{"compound": "hexagonal Ag3Sb", "space_group": "P-6m2, no. 187", "method": "DFT (PBEsol)", "density of states within about 0.2 eV of the Fermi level [states/eV per atom]": 0.342, "mean Fermi velocity [10⁵ m/s]": 9.815, "energy relative to the Pmmn structure [meV/atom]": 122.7}
{"compound": "wurtzite GaP", "space_group": "P63mc, no. 186", "system": "(0001) biaxial strain, ε = +0.75%", "experiment": "unstrained GaP (zincblende, F-43m): hole mass 0.5 m_e (300 K)", "method": "r2SCAN meta-GGA", "hole mass (harmonic mean over directions) [m_e]": 0.281, "energy relative to the unstrained cell [meV/atom]": 1.492, "mean in-plane stress, positive in tension [GPa]": 1.553}